- clean (100) surface of TiN, inhibitor layer of diethyl disulfide (bound by Et2S2 → 2 C2H5S*), 1.78 nm² cell: rev-vdW-DF2//r2SCAN+rVV10 (remark: r2SCAN+rVV10 missed its lab check on layers' densities and losses) reaction energy per newly adsorbed molecule as the surface density rises from 0 to 0.6 molecules/nm² -2.53 eV, reaction energy per newly adsorbed molecule as the surface density rises from 0.6 to 1.1 molecules/nm² -2.47 eV, reaction energy per newly adsorbed molecule as the surface density rises from 1.1 to 1.7 molecules/nm² -2.54 eV, reaction energy per newly adsorbed molecule as the surface density rises from 1.7 to 2.2 molecules/nm² -2.38 eV
- InGaZnO₄ quenched into the amorphous state at 3 K ps⁻¹, Ga atom (bonded to 4 O; 2.35 Å from the defect) at an O vacancy holding two H (charge +2; as one H on metal and a hydroxyl; the missing O was bonded to 3 Ga; nearest metals Ga at 1.6 Å, Ga at 2.1 Å, Ga at 2.7 Å, Ga at 2.9 Å and In at 3.4 Å): r²SCAN (remark: such values missed their lab check; a learned potential made the glass; includes a lasting rearrangement of the glass; the sign means little, as η is near 1) C_Q(⁷¹Ga) -21.1 MHz, electric field gradient asymmetry parameter 0.97
- gaseous Ti(OH), name: hydroxotitanium: ωB97X-D3(BJ) (remark: a ground state's spin is unsure) Ti Hirshfeld charge 0.27 e, Hirshfeld partial charge of the OH fragment -0.27 e, Hirshfeld spin population on the Ti atom 2.96, Hirshfeld spin population of the OH ligand 0.04
- indium gallium oxide (amorphous, 2 In per 1 Ga), O atom (bonded to 1 In and 2 Ga at 1.85 to 2.12 Å), defect-free, quenched sample 1: LAK on r2SCAN geometries (remark: such values missed their lab check; a learned potential made the glass) ¹⁷O NMR quadrupolar coupling parameter C_Q 5.65 MHz
- Ti₃B₄ [Immm, #71], (100) top surface, current along [010], single crystal with fully diffuse surfaces: r2SCAN + a Boltzmann size-effect model (remark: not checked against measurements; its bulk resistivity comes from a calculation that missed its lab check) electrical resistivity at T = 295 K for a square cross-section interconnect line with 5 nm width 60.4 μΩ·cm, electrical resistivity at T = 295 K for a square cross-section interconnect line with 10 nm width 38.5 μΩ·cm, electrical resistivity at T = 295 K for a square cross-section interconnect line with 20 nm width 27.2 μΩ·cm
- Ti in place of one Ni atom 4.0 Å below the ferromagnetic Ni(111) surface: BEEF-vdW on rescaled rev-vdW-DF2 geometries (remark: the same calculation in rev-vdW-DF2 missed its lab check on pure metals) incorporation energy of Ti in place of Ni with respect to crystalline Ti and ferromagnetic crystalline Ni -1.44 eV
- O vacancy near the SiO₂/Si₃N₄ interface, 5.1 Å into the amorphous SiO2 from interface 1, at a site bonded to 2 Si: HISS (remark: one site in one model; includes a wider rearrangement of the stack; not converged with the cell's size; the same calculation in HSE06 missed its lab check) effective correlation energy U for defect charge q = +1 0.24 eV
- amorphous HfO₂ surface with OH at an areal density of 6.7 nm⁻², surface O atom (bonded to H and Hf, and to Mg of the adsorbate; 1.2 Å below the adsorbate-free surface's top heavy atom; one of 2 alike) beside intact adsorbed MgCp2, coverage 0.84 per nm²: r2SCAN on r2SCAN+rVV10 geometries (remark: one small patch, and a learned potential made the glass; partly dissociated, with a bond stretched by over 18%) atoms-in-molecules (AIM) charge on O in the ground state -1.39 e, atoms-in-molecules (AIM) charge on O with the core vacancy present and its charge counted -0.85 e
- In-Ga-Zn oxide (amorphous, 3:2:1 metal atomic ratio), O atom (bonded to 2 In and 2 Ga at 1.83 to 2.57 Å), defect-free, quenched sample 2: r²SCAN (remark: such values missed their lab check; a learned potential made the glass; the sign means little, as η is near 1) ¹⁷O NMR quadrupolar coupling parameter C_Q -2.85 MHz, electric field gradient asymmetry parameter 0.96
- In-Ga-Zn oxide (amorphous, 2:1:2 metal atomic ratio), In atom (bonded to 6 O; 3.56 Å from the defect) at interstitial H (charge -1; as H on metal; nearest metals In at 1.8 Å, Zn at 1.8 Å, In at 3.0 Å, Zn at 3.1 Å and Zn at 3.2 Å): LAK on r2SCAN geometries (remark: such values missed their lab check, which had only other elements; a learned potential made the glass; usually not the lowest form at this charge) C_Q(¹¹⁵In) -87 MHz
- tetragonal (P42/nmc) ZrO2 with Si on 6.25% of the cation sites and uncompensated vacancies on 3.12% of the O sites, stress-free, one quasi-random Zr30Si2O62 cell: r²SCAN (remark: not checked against measurements) shortest axis of the pseudocubic unit cell 5.069 Å, middle pseudocubic lattice parameter 5.072 Å, length of the longest pseudocubic cell edge 5.202 Å
- ZnO (zinc oxide), Cu_Zn defect, charge +1, spin 1, about C1 symmetry, nucleus: Zn with 4 O at 1.95 to 2.04 Å, 3.27 Å from the atom with the most spin: DD-PBE0 on HSE06 geometries (remark: the isotropic part lacks core polarization) a_iso(⁶⁷Zn) -3.86 MHz, ⁶⁷Zn dipolar hyperfine coupling T (A∥ = a_iso + 2T) -0.51 MHz
- Ta,N-codoped t-Hf₀.₅Zr₀.₅O₂ (P42/nmc) with 6.25% Ta on the cation sublattice and 3.12% N on the anion sublattice, stress-free, one quasi-random Hf15Zr15Ta2O62N2 cell: HSE06 (remark: not checked against measurements; the tetragonal cell is distorted, and is tetragonal only on average) calculated band gap E_g (counting any defect levels) 5.3 eV
- bare TiSi₂ (001) substrate (C54 phase), surface Ti atom (bonded to H and 8 Si, and to Si of the adsorbate; 0.1 Å below the adsorbate-free surface's top heavy atom; one of 2 alike) beside reacted Si2H6 (split into 2 × SiH3 (on Si and Ti)), coverage 0.64 per nm²: r2SCAN on r2SCAN+rVV10 geometries (remark: the thin slab distorts; the surface is metastable, as it has a lower form; other products may be lower) atoms-in-molecules (AIM) charge on Ti in the ground state 1.22 e, atoms-in-molecules (AIM) charge on Ti with the core vacancy present and its charge counted 0.81 e, difference between the highest and lowest initial-state Ti 2p3/2 shifts of like atoms 0.32 eV
- MoO₂Cl₂ adsorbate on a clean bixbyite In₂O₃(111) slab, coverage 0.56 per nm², reacted: split into MoO2Cl (on In and O) and Cl (on In), 1 Mo-Cl bond opened: r2SCAN+rVV10 (remark: not checked against measurements; other products may be lower) reactive adsorption energy relative to the gas-phase molecule (negative = exothermic) -3.65 eV
- SF₆/GaN(10-10) adsorption system with a bare substrate, coverage 1.01 per nm², intact: r2SCAN+rVV10 (remark: not checked against measurements; at best metastable, as a reacted form is lower in r2SCAN+rVV10) adsorption energy (negative if bound) -0.35 eV
- bilayer van der Waals heterostructure of SnS₂ on ZrS₂ in the antiparallel AbC AcB configuration, sites lettered from the bottom, anions in capitals, strained to a common lattice: optB86b-vdW (remark: not checked against measurements) valence band edge referenced to the upper vacuum level -6.553 eV, E_C − E_vac,top -5.416 eV
- the 180° domain wall on (010) in polar orthorhombic (Pca21) Hf0.5Zr0.5O2, with the tetragonal pattern reversed and the polar layers shifted by half a cell, cations ordered in planes that alternate along c, at +2% biaxial strain across the polar axis: HSE06 on r2SCAN+rVV10 geometries (remark: not checked against measurements) calculated band gap E_g (of a single domain, on the supercell's k-mesh) 5.6 eV, calculated band gap E_g (with the walls, on the supercell's k-mesh) 5.3 eV, ΔE_v (relative to single domain) 0.11 eV, conduction band edge relative to a single domain's -0.15 eV
- monoclinic P21/c Hf₀.₅Zr₀.₅O₂ with 18.8% cation-site Al doping and 4.69% of O sites vacant for charge compensation, stress-free, one quasi-random Hf13Zr13Al6O61 cell: r2SCAN+rVV10 (remark: not checked against measurements) B_VRH 174 GPa, Hill-averaged shear modulus 78 GPa
- TiSi (titanium monosilicide) [Pnma, #62], 0.2 at.% excess Ti: RPBE + dilute-defect thermodynamics (remark: the same calculation in r2SCAN missed its lab check on diffusion in compounds; a lower path may exist) effective activation energy for diffusion along c via the Si antisite-vacancy pair at 300 °C (formation + migration) 12.24 eV, effective activation energy for diffusion along c via the Ti antisite-vacancy pair at 300 °C (formation + migration) 2.74 eV
- In-Ga-Zn oxide (amorphous, 5:1:3 metal atomic ratio), O atom (bonded to 1 In, 1 Ga and 2 Zn; to 1 Ga and 2 Zn without the defect; 2.88 Å from the defect) at an O vacancy holding two H (charge 0; as two H on metals; the missing O was bonded to 2 In and 1 Zn; nearest metals In at 2.1 Å, In at 2.1 Å, Zn at 2.2 Å, In at 3.2 Å and Zn at 3.2 Å): r²SCAN (remark: such values missed their lab check; a learned potential made the glass; the sign means little, as η is near 1) ¹⁷O NMR quadrupolar coupling parameter C_Q -2.50 MHz, electric field gradient asymmetry parameter 1
- gas-phase dissociative ionization e⁻ + TeCl(SMe) → Te(SMe) + Cl⁺ + 2 e⁻: PBE0-D3(BJ)//ωB97X-D3(BJ) (remark: not checked against measurements) thermochemical threshold at 0 K 15.59 eV
- clean (110) facet of W, HfCl4 adsorbed on a full inhibitor layer of butylamine (bound by BuNH2 → C4H10N* + ½ H2; 6.1 per nm²), less one molecule per cell,, 1.48 nm² cell: transition-state theory on optB88-vdW//r2SCAN+rVV10 (remark: not checked against measurements; with estimated vibrations) base-10 logarithm of the rate constant for desorption of the intact molecule in s⁻¹ at 150 °C 11.2, base-10 logarithm of the rate constant for desorption of the intact molecule in s⁻¹ at 250 °C 12.2, base-10 logarithm of the rate constant for desorption of the intact molecule in s⁻¹ at 350 °C 12.9
- β-Si₃N₄ (0001) with surface densities of 6.0 nm⁻² for NH₂ and 6.0 nm⁻² for NH, C atom (bonded to 3 H and C; one of 3 alike) of intact adsorbed AlEt3, coverage 0.67 per nm²: HSE06 ΔSCF on r2SCAN+rVV10 geometries (remark: not checked against measurements) ΔE_B(C 1s) relative to C bound to 3 H and C in the free Al(C2H5)3 molecule -2.08 eV
- H-terminated Si(100)-(2×1) (one H per dimer atom), ordered monolayer of the alkene C10H20 (Si-H* + R-CH=CH2 → Si-CH2CH2R*, R = octyl), 3.38 molecules per nm², 2 per cell: r2SCAN+rVV10 on rev-vdW-DF2 geometries (remark: not checked against measurements) grafting energy per molecule from the vapour onto the ungrafted surface (favourable when negative) -2.13 eV
- Al₃Hf [I4/mmm, #139], Al_Hf defect, D022 structure: r²SCAN point-defect relaxation volume from a 256-site supercell calculation -2.4 Å³, separation between the defect atom and its nearest Al neighbour 2.76 Å, Bader net charge of the aluminum atom forming the defect 0.11 e
- an isolated pair of neutral V and Sb atoms, lowest electronic state found, spin-unrestricted: scalar-relativistic r2SCAN expectation value of S² at a separation of 1.2 Å 6.09, expectation value of S² at a separation of 1.3 Å 6.06, expectation value of S² at a separation of 1.4 Å 6.10, expectation value of S² at a separation of 1.5 Å 6.10, expectation value of S² at a separation of 1.6 Å 6.11, expectation value of S² at a separation of 1.8 Å 2.13
- peroxide O-O bond arising from self-trapping of holes (net charge +2) in amorphous In-Ga-Zn-O with [In]:[Ga]:[Zn] = 5:1:6, charge +2, as a peroxide ion, with O bonded to Zn at 1.97 Å, Zn at 2.07 Å, Zn at 2.38 Å, and O bonded to Zn at 2.06 Å, In at 2.22 Å, In at 2.43 Å: r²SCAN (remark: a learned potential made the glass; the holes would rather be in the valence band) interatomic distance in the O–O bond 1.505 Å, largest harmonic vibrational wavenumber with only the defect atoms free to move 825 1/cm, mean Bader atomic charge Q_B of the specified O atoms -0.72 e
- a-TiO₂ slab with 4.1 surface OH per nm², reaction [C5H7O2]* + Hf(NMe2)4 → NMe2* + [C5H7O2]Hf(NMe2)3* (Hf(NMe2)4 = tetrakis(dimethylamido)hafnium) at a full inhibitor layer of acetylacetone (enol) (bound by Hacac + OH* → C5H7O2* + H2O; 2.0 per nm²), less one molecule per cell,, 1.46 nm² cell: r2SCAN+rVV10 (remark: not checked against measurements; one patch of a glass that a learned potential made) E(adsorbed products) − E(separated reactants) -1.34 eV
- zincblende Si₀.₅Ge₀.₅, Va_Ge defect, an ordered alloy, charge -2, spin 1, about D2d symmetry, nucleus: Si with 4 Ge at 2.40 to 2.44 Å, 4.24 Å from the atom with the most spin, mean of 4 alike: r2SCAN on HSE06 geometries (remark: a lower, rearranged state exists; the state is in doubt) spin density integrated over the atom's Voronoi cell 0.041 electrons
- InAs (indium arsenide), Sb_As defect, in the growth that favours it most, with chemical potentials relative to the elements of -0.41 eV for Sb and -0.72 eV for As: r2SCAN+rVV10 with HSE06 band edges (remark: not checked against measurements) formation energy E_f of the defect with charge 0 for a Fermi level at the top of the valence band 0.17 eV, formation energy for E_F in the middle of the band gap 0.17 eV
- Mo on the Cu site at the (101)[010] symmetric tilt grain boundary in θ-CuAl₂, one solute atom per 0.92 nm²: PBEsol (remark: not checked against measurements; a lower structure of the clean boundary exists; the solute relaxes over 1 Å off that site) min E_seg vs. substitutional solute in bulk CuAl₂ (E_seg < 0: segregation favored) 0.15 eV